DFT results

According to PBEsol ΔSCF on r2SCAN+rVV10 geometries, a surface Cu atom (bonded to H and 9 Cu; 0.1 Å above the adsorbate-free surface's top heavy atom) beside intact adsorbed SiHMe3 on pristine Cu(111) (θ = 1.14 nm⁻²) (remark: its lab check passed, but had no case like this) has a core-level Cu 2p3/2 binding energy (from the Fermi level, calibrated to one measured line) of 932.82 eV and a core-level Cu 2p3/2 binding-energy shift (relative to the substrate's own line) of 0.01 eV.